First-principles data

| compound | space group | theory | minimum eigenvalue of the electron-phonon resistivity tensor ρ_e-ph at room temperature [μΩ-cm] |
|---|---|---|---|
| rock-salt scandium monoselenide | Fm-3m, cubic | r²SCAN | 55.80 |